Calculated properties

amorphous SiO₂ with one added Sb atom, electron chemical potential at midgap | DD-PBE0 on r2SCAN geometries (remark: not checked against measurements; a learned potential made the glass) | energetically favored charge state 1 e
extra rhodium atom in amorphous hydrogenated silicon carbide (a-SiC:H) with H content of 42%, electron chemical potential at midgap | PBEsol on r2SCAN geometries (remark: not checked against measurements; the glass is a bond-switching model; no lower charge was tried) | energetically favored charge state -1 e
amorphous Si₂N₂O with one added Co atom, electron chemical potential at midgap | HSE06 on r2SCAN geometries (remark: not checked against measurements; a learned potential made the glass; the guest binds to a flaw of the glass in some cells) | energetically favored charge state 0.00 e
Si in Fd3̄m, #227, Ti_Si at a Lomer edge dislocation, Burgers vector 1/2⟨110⟩, line along ⟨110⟩, glide plane (001), core structure: 5/7 ring, one defect per 15.4 Å of line | HSE06 on r2SCAN geometries (remark: not checked against measurements; the crystal between the cell's cores is strongly sheared) | lowest-formation-energy charge state in the dislocation core, E_F at midgap 0.00 e | thermodynamically stable defect charge state in bulk, midgap Fermi level 0.00 e | Fermi level above the bulk VBM at which the defect in the bulk changes between charge states 0 and -1 0.96 eV
a-SiOₓ with x = 1.75 and one extra Cu atom, electron chemical potential at midgap | r2SCAN+rVV10 on r2SCAN geometries (remark: not checked against measurements; the glass is a bond-switching model) | energetically favored charge state 1 e
amorphous Al₂O₃ with one added Mg atom, electron chemical potential at midgap | DD-PBE0 on r2SCAN geometries (remark: not checked against measurements; a learned potential made the glass) | energetically favored charge state 2 e
an extra Pb atom in amorphous SiO2, Fermi level at mid-gap | r²SCAN (remark: not checked against measurements; a learned potential made the glass) | energetically favored charge state 1 e
amorphous MgAl₂O₄ with one added Na atom, electron chemical potential at midgap | DD-PBE0 on r2SCAN geometries (remark: not checked against measurements; a learned potential made the glass) | energetically favored charge state 1 e